formula, system, theory, remark, substitution energy E_sub [eV]
orthorhombic zinc germanium nitride, "point defect W_Zn, 1 of 8 replaced", WC, doubtful: it includes the strain energy of another functional's geometry, 4.84